Compound & Space group & Functional & Remark & Result \\
\hline
K2CuBr3 & Pnma & r2SCAN+rVV10 & - & highest phonon frequency 180 cm-1; highest longitudinal phonon frequency at gamma 180 cm-1; mean phonon frequency 101 cm-1; Debye temperature of the mean phonon frequency 194 K; widest phonon gap 0 cm-1; zero point energy 18.8 meV/atom \\
Ca3Cu2O4Br2 & I4/mmm & r2SCAN+rVV10 & - & highest phonon frequency 663 cm-1; highest longitudinal phonon frequency at gamma 663 cm-1; mean phonon frequency 253 cm-1; Debye temperature of the mean phonon frequency 486 K; widest phonon gap 0 cm-1; zero point energy 47.1 meV/atom \\
ZnNi4O5 & C2/m & r2SCAN+U & - & highest phonon frequency 570 cm-1; highest longitudinal phonon frequency at gamma 564 cm-1; mean phonon frequency 314 cm-1; Debye temperature of the mean phonon frequency 602 K; widest phonon gap 0 cm-1; zero point energy 58.3 meV/atom \\
Hg3TeS2 & Cc & r2SCAN+rVV10 & may be too low, without LO-TO splitting & highest phonon frequency 272 cm-1 \\